## AgCuNiSn (space group #31)
SevenNet-l3i5 (machine-learned potential) results
bulk modulus: 109 GPa

## Mo3VS2Te6 (space group #25)
LDA results
bulk modulus: 45 GPa

## PtNiAlAs (space group #31)
PET-OMat-S (machine-learned potential) results
bulk modulus: 131 GPa

## PbSi5Ge4C2 (space group #8)
PET-MAD-S 1.6 (machine-learned potential) results
bulk modulus: 92 GPa

## TeMoO6 (space group #123)
PET-MAD-S 1.6 (machine-learned potential) results
bulk modulus: 211 GPa

## vacancy-ordered double perovskite Cs2PtI6
PET-MAD-S 1.6 (machine-learned potential) results
bulk modulus: 9 GPa

## AlIn2GaTeSe3 (space group #8)
PET-OMAD-S+D3(BJ) (machine-learned potential) results
bulk modulus: 35 GPa

## Co3NiO6 (space group #146)
SevenNet-l3i5 (machine-learned potential) results
bulk modulus: 155 GPa

## Zn5S4Te (space group I-4m2)
Stillinger-Weber (force field) results
bulk modulus: 88 GPa

## MgZnO2 (space group #115)
r2SCAN results
bulk modulus: 137 GPa

## HfZrN2 (space group #187)
PBE results
bulk modulus: 255 GPa

## Mo2Re (space group #69)
PET-OMat-S (machine-learned potential) results
bulk modulus: 277 GPa